According to DFT (r2SCAN), RuCu$_4$Al$_5$ (P4/m) has a phonon resistivity ρ$_{ph}$ perpendicular to c at T = 300 K of 12.44 uOhm cm, a phonon-limited resistivity along the c axis at 300 K of 11.05 uOhm cm, a λ of 0.221 and an electronic MFP λ$_e$ (T = 300 K) of 19.68 nm.
At the DFT (r2SCAN) level, NiCo$_2$SiGe (P-6m2) shows a phonon resistivity ρ$_{ph}$ perpendicular to c at T = 300 K of 15.10 uOhm cm, a phonon-limited resistivity along the c axis at 300 K of 27.27 uOhm cm, a λ of 0.261 and an electronic MFP λ$_e$ (T = 300 K) of 6.602 nm.